When cubic AlCuRuZr (space group F-43m) is calculated with r2SCAN+SOC, the calculated VBM–CBM gap is 0.00 eV.

When tetragonal CaCoGa₆ (space group P4/mmm) is calculated with MACE-MPA-0 (machine-learned potential), the E_form is -0.32 eV atom⁻¹.

We ran rev-vdW-DF2 on triclinic H₃Te₂ (space group P1) and found that its minimum optical phonon frequency ω_min at the Γ point (imaginary modes negative) is 34.19 cm⁻¹.

When MgSn5Se6 (space group C2/m) (+5.4% shear strain between [100] and [010]) is calculated with SOGGA, the elastic strain energy is 7.037 meV/atom and the shearing stress (τ) is 1.636 GPa.